[hybrid DFT (HSE06)] bixbyite In₂O₃, substitutional Mo on the In site, charge +1, spin 1, on the In site with 6 O at a mean 2.19 Å, about C2 symmetry, nucleus: In with 6 O at 2.17 to 2.26 Å, 3.82 Å from the atom with the most spin, mean of 2 alike: ¹¹⁵In nuclear quadrupole coupling constant = 156 MHz, EFG asymmetry parameter η = 0.39, local spin population from Voronoi analysis = 0.002 electrons, s contribution to the site's PAW-sphere spin magnetisation = 0.001 electrons, atomic p spin population ρ_p (PAW sphere) = 0.001 electrons